DD-r2SCAN run on rutile TiO2 (P42/mnm), Mg on Ti's site, net spin 1 μB at charge -1 and 0 μB at charge -2 (remark: one charge is never the lowest (negative U); depends on the cell's size; such barriers missed their lab check, and real ones can be far lower) finished: classical capture barrier from the configuration-coordinate curves (electron capture at charge -1) = 0.58 eV
HSE06 hybrid DFT run on interstitial H in amorphous In-Sn oxide (In:Sn = 5:1) (remark: a learned potential made the glass; not checked against measurements; leaves out levels buried in the valence band; some of its traps are shallow in r2SCAN, and may ionise in a larger cell) finished: standard deviation over sites of the filled Kohn-Sham defect level (charge -1, as a hydroxyl beside two trapped electrons) = 0.28 eV
harmonic transition-state theory on RPBE//rev-vdW-DF2 run on Co(CH₂CHCH₂)(CO)₃* fragmentation step giving Co(CO)₃* + CH₂CHCH₂* on a CoSi₂(110) slab with an Co/Si mixed termination (remark: an adsorbed state has a lower form, perhaps behind a barrier; the path may rise further; only an estimate, as no saddle converged; further bonds break past the saddle; the reactant is unbound in this method, so this means little) finished: log10 of the forward rate constant in s⁻¹ (200 °C) = 12.2, log10 of the forward rate constant in s⁻¹ (300 °C) = 12.2, log10 of the forward rate constant in s⁻¹ (400 °C) = 12.2
HSE06 + transition-state theory with r2SCAN prefactors run on V_O defect in amorphous In-Hf-Zn oxide, In/Hf/Zn = 3/1/2, site average (remark: a learned potential made the glass; not checked against measurements) finished: log10 of the lowest-barrier hop's rate per second (charge +2, the vacancy moves, at 100 °C) = 5.5
r2SCAN meta-GGA run on In atom inserted into amorphous Y₂O₃, charge state q = +2, lowest-energy site per supercell, averaged over supercells (remark: a learned potential made the glass) finished: Bader charge of In = 1.26 e, net spin moment = 1 μB
DFT (PBEsol) run on rutile TiO2 with 4 interstitial H and 1 Ti vacancy in 16 formula units, energetically most favorable arrangement found, stress-free (P1), referred to the ideal rutile cell with a ≤ b (remark: not checked against measurements; the rutile cell can't hold a distortion that may lower it; undoped rutile TiO2 comes out much too soft; includes local shifts around the defects) finished: mean polar displacement of Ti along a = 0.039 Å, mean polar displacement of Ti along b = 0.012 Å, mean polar displacement of Ti along c = 0.037 Å
r2SCAN meta-GGA run on amorphous In-Zn mixed oxide with a molar In-to-Zn ratio of 1:5, O atom (bonded to 4 Zn; 3.10 Å from the defect) at interstitial H (charge +1; as a hydroxyl; nearest metals Zn at 2.3 Å, Zn at 2.4 Å, Zn at 2.5 Å, Zn at 2.5 Å and Zn at 2.8 Å) (remark: not checked against measurements; a learned potential made the glass; without the cell's charged background, about 0.2 eV higher per unit of positive charge; with the core hole its sign may differ) finished: initial-state O 1s binding-energy shift (relative to its element's mean in the defect-free film) = 0.21 eV, initial-state O 1s binding-energy shift (relative to the same atom without the defect) = 0.24 eV
PW6B95-D3(BJ)//ωB97X-D3(BJ) run on ligand redistribution BBr₃(g) + AlI₃(g) → BBr₂I(g) + AlBrI₂(g) (remark: not checked against measurements) finished: reaction enthalpy at 298 K = 6.8 kJ/mol